crystal  space group  functional  gravimetric heat capacity at constant volume (298 K) [J g⁻¹ K⁻¹]
KNaCdO₂  C2/c  r2SCAN  0.538
Ca3Al3TaSi2O14  P321  r2SCAN  0.593
Ba₂ZnSe₂F₂  P4̄m2  r2SCAN  0.309
La₂Pt₂O₇  Fd3̄m  r2SCAN  0.275
BaH2SiP4O14  P-1  r2SCAN  0.609
NbSe2Cl2  P-1  r2SCAN+rVV10  0.357
FeC2O4·2H2O  C2/c  r2SCAN+U+rVV10  0.938
Mg₂B₂O₅  P1̄  r2SCAN  0.901
CaZnAsF  P4/nmm  r2SCAN  0.465
MgIn₂S₄  I4̄2m  r2SCAN+rVV10  0.410
YCuF₅  C2/c  r2SCAN  0.607
Cs₃GeF₇  P4/mbm  r2SCAN  0.396
Zr₂N₂S  P6₃/mmc  r2SCAN  0.398
Rb3PO4  Pnma  r2SCAN  0.441
Na3BO3  P21/c  r2SCAN  1.01
Ta₂VO₆  C2/m  r2SCAN+U  0.332
BaBi6O4(PO4)4  P-1  r2SCAN  0.306
MgW₂O₆  Pmn2₁  r2SCAN+U  0.348
AgCuAl2Se4  I-42m  r2SCAN  0.341
Zn₂GeF₈  C2/m  r2SCAN  0.635
Ba₂Ca(BO₃)₂  C2/m  r2SCAN  0.444
SrCu(TeO₃)₂  C2/c  r2SCAN  0.396
orthorhombic K₃SbS₄  -  r2SCAN+rVV10  0.507
MnI₂  P3̄m1  r2SCAN+U+rVV10  0.237
YAl2N3  Cmc21  r2SCAN  0.546
SrLa₂Ta₂N₆  I4/mmm  r2SCAN  0.273
IrTe6Br3  R-3c  r2SCAN+rVV10  0.202
Mg₁₄CoMnO₁₆  P4/mmm  r2SCAN+U  0.843
Y₃Mg₂TiS₈  R3̄m  r2SCAN  0.511
BaMoF₆  P1̄  r2SCAN+U  0.489
CaRhF₆  R3̄  r2SCAN  0.652
oxammite ((NH₄)₂C₂O₄·H₂O)  -  r2SCAN+rVV10  1.37